At the PBEsol+D3 level, neutral V_Rb in KRbS₄Sb₂ (#5) (supercell size: 32 atoms, reference: pure elements) (remark: doubtful: it includes the strain energy of another functional's geometry) shows a ΔEf of 4.06 eV.

At the PBEsol level, neutral Cᵢ in CO₂Ti₆ (#58) (supercell size: 36 atoms, reference: pure elements) (remark: doubtful: a label or description may not fit the structure that was computed) shows a ΔEf of -1.46 eV.

At the AM05 level, neutral Taᵢ in NbO₆Sr₂Ta (#123) (supercell size: 30 atoms, reference: pure elements) (remark: doubtful: it includes the strain energy of another functional's geometry) shows a ΔEf of 7.21 eV.

According to HSE06, a neutral Si vacancy (site 1 of 2) in Cu2Si (P-62m) (27-atom cell, Si-rich) (remark: doubtful: it includes the strain energy of another functional's geometry) has a ΔEf of -0.12 eV.

According to SevenNet-l3i5 (machine-learned potential), a neutral Al-on-Mg antisite (6-fold site) in Mg2GaAl3O8 (R3m) (56-atom cell, from the pure elements) has a ΔEf of -0.19 eV.

At the PBEsol level, neutral V_Te (site 2 of 3) in Cd₂HgTe₃ (#115) (supercell size: 24 atoms, reference: pure elements) shows a ΔEf of 1.60 eV.

According to PBEsol, neutral V_K in Cu₄K₂Se₉Y₄ (#12) (supercell size: 38 atoms, reference: pure elements) (remark: doubtful: it relaxed to a cell whose proportions differ from the given one's by over 8%) has a ΔEf of 2.69 eV.

According to PBEsol, neutral V_Pd in GaMgPd₂Sr (#119) (supercell size: 25 atoms, reference: pure elements) has a ΔEf of 1.45 eV.

At the rVV10 level, neutral V_Cl (next to 1 Mg and 2 Mn) in Cl₆MgMn₂ (#12) (supercell size: 36 atoms, reference: pure elements) (remark: not the ground state) shows a ΔEf of 3.81 eV.

At the HSE06 level, neutral V_Fe in CoFeZr₄ (#97) (supercell size: 24 atoms, reference: pure elements) (remark: doubtful: it includes the strain energy of another functional's geometry) shows a ΔEf of 0.64 eV.

At the PET-OMat-S (machine-learned potential) level, neutral Mnᵢ in Au₇Mn (#139) (gold-rich, 32 atoms/cell) shows a ΔEf of 1.82 eV.

According to PBEsol, neutral V_Pt (next to 4 Au, 4 Pt and 4 Zn) in AuPt₃Zn₂ (#123) (supercell size: 24 atoms, reference: pure elements) has a ΔEf of 0.92 eV.

At the PET-OMat-S (machine-learned potential) level, a neutral Ni-on-Ga antisite in Ni5GaBi (P4/mmm) (28-atom cell, from the pure elements) shows a ΔEf of 1.36 eV.

At the optB86b-vdW level, neutral V_Ti (site 5 of 5) in C₆NNb₂Ti₅ (#1) (supercell size: 28 atoms, reference: pure elements) (remark: doubtful: it includes the strain energy of another functional's geometry) shows a ΔEf of 7.03 eV.

According to HSE06, a neutral Rh vacancy (4-fold site) in Mg4Rh7As6 (Im-3m) (34-atom cell, from the pure elements) (remark: doubtful: it includes the strain energy of another functional's geometry) has a ΔEf of 1.89 eV.

According to SevenNet-l3i5+D3(BJ) (machine-learned potential), a neutral W-on-Mo antisite in W3MoS8 (P-6m2) (48-atom cell, from the pure elements) has a ΔEf of 0.09 eV.

At the PET-OMat-S (machine-learned potential) level, neutral V_Al (site 1 of 7) in Al₇Co₃Ni₄ (#6) (supercell size: 28 atoms, reference: pure elements) shows a ΔEf of 2.72 eV.

At the PET-OMat-S (machine-learned potential) level, neutral V_Sr in Mg₂NSr₆ (#225) (supercell size: 36 atoms, reference: pure elements) shows a ΔEf of 0.82 eV.

According to PBEsol, neutral Na_Sn in Na₁₀Sn₁₂Sr (#217) (supercell size: 46 atoms, reference: pure elements) has a ΔEf of 1.11 eV.

According to PBEsol, a neutral Co vacancy in CoSi4 (P3121) (30-atom cell, Si-rich) has a ΔEf of 2.06 eV.

At the PBEsol level, neutral Fᵢ in Br₃NiRb (#194) (supercell size: 30 atoms, reference: pure elements) (remark: not the ground state) shows a ΔEf of -0.91 eV.

At the mBEEF level, neutral V_Po in FrPo₂Y (#194) (supercell size: 32 atoms, reference: pure elements) (remark: doubtful: it includes the strain energy of another functional's geometry) shows a ΔEf of 3.68 eV.

At the PET-OMat-S (machine-learned potential) level, neutral Nᵢ in Cr₅S₈ (#12) (chromium-rich, 26 atoms/cell) (remark: not the ground state) shows a ΔEf of 1.90 eV.

According to HSE06, neutral Zrᵢ in LaY₁₄Zr (#123) (supercell size: 32 atoms, reference: pure elements) (remark: doubtful: it includes the strain energy of another functional's geometry) has a ΔEf of 1.84 eV.

At the LDA level, neutral V_Ge in GeSi₃Ti₄ (#10) (supercell size: 32 atoms, reference: pure elements) (remark: doubtful: it includes the strain energy of another functional's geometry) shows a ΔEf of 2.46 eV.

At the r2SCAN+D3(BJ) level, neutral V_I (site 1 of 2) in Ba₂I₆KTl (#146) (supercell size: 30 atoms, reference: pure elements) (remark: doubtful: it includes the strain energy of another functional's geometry) shows a ΔEf of 3.89 eV.

According to MACE-MPA-0 (machine-learned potential), a neutral Sn vacancy in Sc4Sn3 (I-43d) (28-atom cell, Sn-rich) has a ΔEf of 2.63 eV.

At the LDA level, neutral V_Br in Br₆PbRb₄ (#167) (supercell size: 44 atoms, reference: pure elements) (remark: doubtful: it includes the strain energy of another functional's geometry) shows a ΔEf of 3.70 eV.

At the r2SCAN+SOC level, neutral V_S (site 1 of 2) in a sheet of S₃Sn₂Te (supercell size: 36 atoms, reference: pure elements) (remark: doubtful: it includes the strain energy of another functional's geometry) shows a ΔEf of 1.62 eV.

At the r2SCAN level, neutral V_Sc in BCo₆Sc₂ (#225) (supercell size: 36 atoms, reference: pure elements) (remark: doubtful: the cells may be in different spin or electronic states, so their differences needn't come from the stated change) shows a ΔEf of 1.02 eV.

According to MACE-MPA-0 (machine-learned potential), neutral V_Se (site 3 of 4) in Nb₂ReSe₈W (#25) (supercell size: 24 atoms, reference: pure elements) (remark: doubtful: it includes the strain energy of another functional's geometry) has a ΔEf of 2.21 eV.

At the HSE06 level, neutral V_Te (next to 2 Ge and 3 Sb) in GeSbScTe₄ (#1) (supercell size: 28 atoms, reference: pure elements) (remark: doubtful: it includes the strain energy of another functional's geometry) shows a ΔEf of 1.14 eV.